Computed values

According to PBE, Pr4CoIn6Ga6 in Im-3m has a formation energy from the elements of -0.46 eV per atom.
According to revPBE, Co$_{2}$Cu in P4/mmm, no. 123 has a density of electronic states g(E) within roughly 0.2 eV on either side of the Fermi level of 1.419 states/eV per atom, a mean carrier speed at the Fermi energy of 2.408 10⁵ m/s, a spin polarization P close to the Fermi level of -79.61 % and a max. atomic spin moment m$_{s}$ of 1.790 μ_B.
According to PBE, AgCuAu$_{2}$Sn$_{2}$ in Immm, no. 71 (+1% biaxial strain in the (010) plane) has a maximum distance from Sn to its first-shell neighbors of 3.117 angstrom and a strain component in the direction normal to (010) of -1.354 %.
According to LDA, Sc$_{7}$YN$_{8}$ in Cmmm, no. 65 has a density of electronic states g(E) within roughly 0.4 eV on either side of the Fermi level of 0.045 states/eV per atom.
According to PBEsol, Co$_{3}$Ni$_{3}$GeSi$_{2}$ in Pm, no. 6 has a volume per atom of 11.2 A^3/atom.
At the PET-MAD-S 1.6 (machine-learned potential) level, Sr$_{2}$CaHf$_{2}$O$_{7}$ in I4mm, no. 107 (at 1.5 GPa) shows a volume per atom of 14.2 A^3/atom.
According to PBE+U, Li2FeAs2O7 in P-1 has a formation energy from the elements of -1.94 eV per atom.
At the HSE06 level, La$_{2}$RuAlO$_{6}$ in P4/mmm, no. 123 (at 4 GPa) (remark: doubtful) shows a max. atomic spin moment m$_{s}$ of 0.771 μ_B.